First-principles data

DFT (r2SCAN) gives AgAl3As2Se2 (P-4m2) a shear modulus of 27 GPa and a Young's modulus of 72 GPa.
DFT (r2SCAN) gives NbO2F (Im-3) a shear modulus of 18 GPa and a Young's modulus of 49 GPa.
DFT (r2SCAN) gives Mg6CoRu3 (R32) a shear modulus of 46 GPa and a Young's modulus of 120 GPa.
r2SCAN+U gives LiYVO4 (Pbcm) a shear modulus of 67 GPa and a Young's modulus of 171 GPa.
r2SCAN+rVV10 gives YMoB4 (Pbam) a shear modulus of 202 GPa and a Young's modulus of 466 GPa.
DFT (r2SCAN) predicts that Mn6SiB2 (P-6) has a shear modulus of 127 GPa and a Young's modulus of 303 GPa.
r2SCAN+U gives CdMn3Ti2O8 (C2221) a shear modulus of 48 GPa and a Young's modulus of 130 GPa.
DFT (r2SCAN) gives Re5Os4B (P-6m2) a shear modulus of 240 GPa and a Young's modulus of 602 GPa.
DFT (r2SCAN) predicts that TiNi6Si (P4/mmm) has a shear modulus of 108 GPa and a Young's modulus of 280 GPa.
r2SCAN+U predicts that Fe3Ti2SiO10 (P1) has a shear modulus of 57 GPa and a Young's modulus of 147 GPa.
r2SCAN+U predicts that Cu2SnO4 (I41/amd) has a shear modulus of 41 GPa and a Young's modulus of 110 GPa.
r2SCAN+U predicts that Mn2Os2O7 (I4122) has a shear modulus of 89 GPa and a Young's modulus of 227 GPa.
r2SCAN+rVV10 gives CdZn2TeSe2 (Cc) a shear modulus of 22 GPa and a Young's modulus of 59 GPa.
DFT (r2SCAN) gives MnCoP2 (Pmc21) a shear modulus of 127 GPa and a Young's modulus of 302 GPa.
DFT (r2SCAN) predicts that TaAu2 (I4/mmm) has a shear modulus of 31 GPa and a Young's modulus of 88 GPa.
DFT (r2SCAN) gives KNiCoSe2 (C222) a shear modulus of 20 GPa and a Young's modulus of 51 GPa.